1. La3ScN2O3 in Cm: HSE (remark: doubtful: the cell and its end members may not have kept one structure) mixing energy relative to La4N2O3 and Sc4N2O3 in the C2/m structure 68.53 meV per atom
2. LaSc3N2O3 in Cm: r²SCAN mixing energy relative to La4N2O3 and Sc4N2O3 in the C2/m structure 79.83 meV per atom